Calculated properties

r²SCAN predicts that LaP2Se6Tl (P21/c) has a volume of 27.8 Å³/atom.
HSE06 predicts that Cu2Ga2S3Te (C2) has a volume of 20.9 Å³/atom.
r²SCAN gives Ba2BrInO3 (P4/nmm) a volume of 20.3 Å³/atom.
r²SCAN predicts that GeNb2 (Pnma) has a volume of 17.1 Å³/atom.